Computed values

WC predicts that UPt (space group Cmcm) (+3.6% biaxial strain in the (001) plane, other dimensions held) has a computed band gap of 0.00 eV. Experimentally, unstrained UPt (phase not stated) has a band gap of 0 eV (a metal, no gap).